First-principles data

Formula  Symmetry  System  Functional  Result
Ga6NP5  C222  neutral P interstitial, 24-atom cell, from the pure elements  MACE-MPA-0 (machine-learned potential)  formation enthalpy 1.14 eV
tetragonal BaO2  -  (100) face, 3.8 Å slab  GGA-PBEsol  calculated smallest valence-to-conduction band gap at the same k-point 2.880 eV
Cd2ZnSeTe2  #36  (100) face, 19.8 Å slab  HSE  surface energy per unit area 0.23 J m-2
Ti3S5Te  #156  neutral vacant S site (site 5 of 5), 36 atoms/cell  HSE06+D3(BJ)  density of states N(E) averaged over approximately EF ± 0.4 eV 0.334 states/eV per atom